DFT results

We ran DFT-PBE on a pyrite-type palladium diselenide(001) slab (6.2 Å thick layer) (remark: doubtful) and found that its density of states within about 0.2 eV of the Fermi level is 0.263 states/eV per atom.
We ran DFT-PBE on the (001) surface of Ti [Fm-3m] (8.2 Å film) and found that its density of states within about 0.2 eV of the Fermi level is 1.679 states/eV per atom.